Computed values

Calculations on monoclinic Co₂Ti₃Zr₂ (C2/m, No. 12) with r2SCAN yield a (ρλ)_max (worst transport axis) of 18.8 ×10⁻¹⁶ Ω m². With r2SCAN, we obtain for tetragonal RuMgGe (I4mm, No. 107) a (ρλ)_max (worst transport axis) of 99.7 ×10⁻¹⁶ Ω m². Calculations on monoclinic GaPd₂Te (P2₁/c, No. 14) with r2SCAN yield a (ρλ)_max (worst transport axis) of 37.4 ×10⁻¹⁶ Ω m². With r2SCAN, we obtain for orthorhombic Zn₂PtBa (Cmcm, No. 63) a (ρλ)_max (worst transport axis) of 35.3 ×10⁻¹⁶ Ω m². Calculations on Zn3Ga7 (C2/m) with r2SCAN yield a (ρλ)_max (worst transport axis) of 9.08 ×10⁻¹⁶ Ω m². Calculations on tetragonal SnAuSr₂ (P4/mmm, No. 123) with r2SCAN yield a (ρλ)_max (worst transport axis) of 62.9 ×10⁻¹⁶ Ω m². Calculations on Ca2MnB10 (Pbam) with r2SCAN yield a (ρλ)_max (worst transport axis) of 212 ×10⁻¹⁶ Ω m². Calculations on tetragonal ZnMgCa (P4/nmm, No. 129) with r2SCAN yield a (ρλ)_max (worst transport axis) of 27.7 ×10⁻¹⁶ Ω m². Calculations on tetragonal AlGaCu₂Ca (P4/nmm, No. 129) with r2SCAN yield a (ρλ)_max (worst transport axis) of 18.2 ×10⁻¹⁶ Ω m². Calculations on orthorhombic GaIrSc (Pnma, No. 62) with r2SCAN yield a (ρλ)_max (worst transport axis) of 33.5 ×10⁻¹⁶ Ω m². Calculations on tetragonal Pt₁₂Mn₃Zr (P4/mmm, No. 123) with r2SCAN yield a (ρλ)_max (worst transport axis) of 16.6 ×10⁻¹⁶ Ω m² and a transport spin polarization of 9 %. With r2SCAN, we obtain for orthorhombic Zn₉Ca₃Si₂ (Immm, No. 71) a (ρλ)_max (worst transport axis) of 21.8 ×10⁻¹⁶ Ω m². Calculations on tetragonal Ag₃CuY₂ (P4mm, No. 99) with r2SCAN yield a (ρλ)_max (worst transport axis) of 26.0 ×10⁻¹⁶ Ω m². With r2SCAN, we obtain for tetragonal Ga₂AuIrCa (P4/nmm, No. 129) a (ρλ)_max (worst transport axis) of 22.8 ×10⁻¹⁶ Ω m². Calculations on ZrPt5Zn4 (P4/mmm) with r2SCAN yield a (ρλ)_max (worst transport axis) of 21.2 ×10⁻¹⁶ Ω m² and a transport spin polarization of 5 %. Calculations on orthorhombic ZnPt₆La₂P (Pmmn, No. 59) with r2SCAN yield a (ρλ)_max (worst transport axis) of 22.4 ×10⁻¹⁶ Ω m². With r2SCAN, we obtain for LaRhCuGa2 (P4/nmm) a (ρλ)_max (worst transport axis) of 20.1 ×10⁻¹⁶ Ω m². With r2SCAN, we obtain for tetragonal Pd₆CrSb (P4/mmm, No. 123) a (ρλ)_max (worst transport axis) of 18.9 ×10⁻¹⁶ Ω m². Calculations on orthorhombic AuRh₆Sc₅ (Immm, No. 71) with r2SCAN yield a (ρλ)_max (worst transport axis) of 21.6 ×10⁻¹⁶ Ω m². With r2SCAN, we obtain for rhombohedral AlGa₂Pt₄La (R-3m, No. 166) a (ρλ)_max (worst transport axis) of 51.9 ×10⁻¹⁶ Ω m². With r2SCAN, we obtain for orthorhombic Cu₄YGe₂ (Cmmm, No. 65) a (ρλ)_max (worst transport axis) of 14.3 ×10⁻¹⁶ Ω m². With r²SCAN+rVV10, we obtain for Ag2SnSbSe4 (I4/mmm) a (ρλ)_max (worst transport axis) of 20.9 ×10⁻¹⁶ Ω m². With r2SCAN, we obtain for BaIr6In12 (R-3m) a (ρλ)_max (worst transport axis) of 28.9 ×10⁻¹⁶ Ω m². Calculations on Mn2Ni9Bi (P4/mmm) with r2SCAN yield a (ρλ)_max (worst transport axis) of 17.3 ×10⁻¹⁶ Ω m² and a transport spin polarization of 76 %. Calculations on K2Sc2Bi2Se (I4/mmm) with r²SCAN+rVV10 yield a (ρλ)_max (worst transport axis) of 102 ×10⁻¹⁶ Ω m². Calculations on Ca2IrZn3 (R-3m) with r2SCAN yield a (ρλ)_max (worst transport axis) of 14.4 ×10⁻¹⁶ Ω m². With r2SCAN, we obtain for tetragonal Ga₃Ni₄MgLa₂ (P-4m2, No. 115) a (ρλ)_max (worst transport axis) of 24.7 ×10⁻¹⁶ Ω m². With r2SCAN, we obtain for orthorhombic Sn₈RhLa₄ (Pmm2, No. 25) a (ρλ)_max (worst transport axis) of 82.9 ×10⁻¹⁶ Ω m². Calculations on Nb2Mn3Ru (P63/mmc) with r2SCAN yield a (ρλ)_max (worst transport axis) of 26.5 ×10⁻¹⁶ Ω m². Calculations on tetragonal ordered Ba₀.₅Sr₀.₅FeO₃ (P4/mmm, No. 123) with r²SCAN+U yield a (ρλ)_max (worst transport axis) of 31.2 ×10⁻¹⁶ Ω m² and a transport spin polarization of 100 %. Calculations on tetragonal AlMnFe₂ (I4mm, No. 107) with r2SCAN yield a (ρλ)_max (worst transport axis) of 42.2 ×10⁻¹⁶ Ω m². With r2SCAN, we obtain for orthorhombic Pd₆Mn₂V (Fmmm, No. 69) a (ρλ)_max (worst transport axis) of 36.7 ×10⁻¹⁶ Ω m².